Computed values

r2SCAN+rVV10 run on CsPt2Te3 (space group P-3m1, No. 164) finished: K_0 = 25 GPa
r²SCAN run on AlBeCuHgTe4 (space group Pc, No. 7) finished: K_0 = 52 GPa